Computed values

According to r2SCAN on r2SCAN+rVV10 geometries, an O atom (in C3H5O2; bonded to C, and to Si of the surface) of reacted EtCOOH (split into C3H5O2 (on Si) and H (on O)) on SiO2 (amorphous, dried, strained and exposed Si, free OH: 1.4/nm²) (surface concentration Γ = 0.69 nm⁻²) (remark: one small patch, and a learned potential made the glass; the surface is metastable, as it has a lower form; other products may be lower) has a ground-state Bader charge of O of -1.38 e, a Q_Bader of O (final state, incl. core-hole charge) of -0.78 e and a core-hole-induced increase in the adsorbate's Bader electron count (overestimates CT) of 0.14. At the HSE06 hybrid DFT level, a phosphorus-on-oxygen substitution in β-Ga2O3 (charge 0, spin 1/2, on the O site with 3 Ga at a mean 1.91 Å, about Cs symmetry, nucleus: Ga with 4 O at 1.84 to 1.87 Å, 3.06 Å from the atom with the most spin, mean of 2 alike) (remark: this charge is never the stable one; the isotropic part lacks core polarization) shows an isotropic hf interaction constant a of ⁶⁹Ga of -28.0 MHz and a ⁶⁹Ga anisotropic hyperfine parameter b (A∥ = a + 2b) of 1.24 MHz.